Calculated properties

Task: estimate the r2SCAN+rVV10 result for a GaAs(110) [F-43m]/CdTe(110) [F-43m] junction.
Answer: interfacial work of separation 0.401 J/m2, minimum distance across the interface d_min 2.54 Å and interface dipole potential 0.176 eV

Q: What does r2SCAN+rVV10 give for a LiBr(100) [Fm-3m]/SiS2(110) [Ibam] junction?
A: The interfacial work of separation is 0.196 J/m2, the minimum distance across the interface d_min is 2.80 Å and the interface dipole potential is 0.687 eV.

Task: estimate the DFT (r2SCAN) result for SrBeSiO4 [P4_122, #91].
Answer: net magnetization 0.0 μ_B/atom

Task: estimate the r2SCAN+rVV10 with HSE06 band edges result for Cu(111) bonded to La-terminated La2SiO5(010) (X1 oxyorthosilicate type).
Answer: electron injection barrier 2.54 eV

Task: estimate the r2SCAN+rVV10 result for a MoSi2(001) [I4/mmm]/BN(100) [F-43m] junction (remark: this method failed a lab check: work of separation).
Answer: interfacial work of separation 3.22 J/m2

Q: What does DFT (r2SCAN) give for FeTi on amorphous Al2O3 (remark: a learned potential made the glass)?
A: The vacuum work function of the separated metal slab is 3.32 eV and the rigid work of separation is 3.14 J/m2.

Q: What does DFT (PBEsol) give for the (212) surface of ErIr2Pt [P4/mmm, #123]?
A: The vacuum work function is 4.3 eV.

Task: estimate the r2SCAN+rVV10 with HSE06 band edges result for ThOTe(001) [P4/nmm] with a BiOI(001) [P4/nmm] overlayer.
Answer: valence band offset of BiOI with respect to ThOTe -1.69 eV and conduction band offset of BiOI with respect to ThOTe -0.217 eV

Q: What does DFT (r2SCAN) give for Y2O2(O2) [P2_1/c, #14]?
A: The ρ_calc is 4.63 g/cm^3, the formation energy ΔEcp relative to the most competing phases is 170 meV per atom and the E_coh is 6.33 eV/atom.

Q: What does TASK give for orthorhombic BeSiN2?
A: The computed Eg^dir − Eg (TASK) is 0.16 eV.

Task: estimate the DFT (r2SCAN) result for AlCa in contact with Al2O3 (remark: a learned potential made the glass).
Answer: vacuum work function of the separated metal slab 2.70 eV and rigid work of separation 2.18 J/m2

Q: What does DFT (r2SCAN) give for the (110) surface of MnFe5RhPt [P4mm, #99]?
A: The vacuum work function is 4.7 eV.

Q: What does r2SCAN+rVV10 give for a Li2O(111) [Fm-3m]/ScAl3N4(010) [Cm] [wurtzite (11-20)] junction?
A: The interfacial work of separation is 1.26 J/m2, the minimum distance across the interface d_min is 1.80 Å and the interface dipole potential is -1.61 eV.

Task: estimate the r2SCAN+rVV10 with HSE06 band edges result for SiO2(101) [P4_12_12] with an Al2O3(0001) [R-3c] overlayer, lattice match 2.
Answer: valence band offset of Al2O3 with respect to SiO2 0.907 eV and conduction band offset of Al2O3 with respect to SiO2 1.55 eV

Q: What does r2SCAN with HSE06 band edges give for Mg3Ir on amorphous HfO2 (remark: a learned potential made the glass; doubtful)?
A: The hole injection barrier is 4.56 eV.

Q: What does r2SCAN+rVV10 with HSE06 band edges give for CuInO2(01-12) [R-3m] with a SnO2(110) [P4_2/mnm] overlayer?
A: The valence band offset of SnO2 with respect to CuInO2 is -2.64 eV and the conduction band offset of SnO2 with respect to CuInO2 is -1.47 eV.

Q: What does DFT (r2SCAN) give for TiTa2VC2 [P3m1, #156]?
A: The cell volume per atom is 13 Å³ per atom.

Task: estimate the r2SCAN+rVV10 with HSE06 band edges result for Fm-3m Au(100) on Amm2 BaTiO3(100) (remark: this method failed a lab check: a barrier's change between two metals on one substrate).
Answer: electron injection barrier 0.298 eV and hole injection barrier 3.22 eV

Q: What does r2SCAN+rVV10 give for a CoSi2(111) [Fm-3m]/Pt2Si(112) [I4/mmm] junction?
A: The interfacial work of separation is 2.88 J/m2, the minimum distance across the interface d_min is 2.30 Å and the contact potential difference is -0.156 eV.

Task: estimate the r2SCAN+rVV10 result for a KZnF3(100) [Pm-3m]/PdS2(001) [Pbca] junction.
Answer: interfacial work of separation 0.560 J/m2, minimum distance across the interface d_min 2.63 Å and interface dipole potential 0.555 eV

Q: What does r2SCAN+rVV10 give for an Ar(100) [Fm-3m]/SrCO3(101) [Pnma] junction?
A: The interfacial work of separation is 0.126 J/m2, the minimum distance across the interface d_min is 3.37 Å and the interface dipole potential is -0.143 eV.

Q: What does r2SCAN+rVV10 give for a BaTiO3(100) [P4mm]/AlSb(100) [F-43m] junction?
A: The minimum distance across the interface d_min is 1.82 Å.

Q: What does DFT (r2SCAN) give for CoSi deposited on ZnS(110)?
A: The specific interfacial energy is 2.12 J/m2.

Q: What does r2SCAN+rVV10 with HSE06 band edges give for Fm-3m NaH(100) on R3c LiNbO3(11-20)?
A: The valence band offset of NaH with respect to LiNbO3 is 2.13 eV and the conduction band offset of NaH with respect to LiNbO3 is 1.99 eV.